Computed values

crystal & space group & functional & enthalpy of formation [eV/atom] \\
\hline
Rb$_3$MgI$_5$ & I4/mcm & r²SCAN+rVV10 & -1.55 \\
Cs$_2$CaPuO$_6$ & Fm$\bar{3}$m & r2SCAN meta-GGA & -2.30 \\
TlCoF$_5$ & C2/c & r²SCAN+U & -2.14 \\
Ba$_2$IrCuGa$_6$ & R$\bar{3}$m & r2SCAN meta-GGA & -0.45 \\
CsRbFeCl$_4$ & P$\bar{1}$ & r²SCAN+U+rVV10 & -1.84 \\
Sc$_2$InSe & P6$_3$/mmc & r2SCAN meta-GGA & -1.13 \\
Y$_5$Ru$_3$Ga$_2$ & I2$_1$3 & r2SCAN meta-GGA & -0.53 \\
ZrTi$_2$Al$_4$ & I4/mmm & r2SCAN meta-GGA & -0.48 \\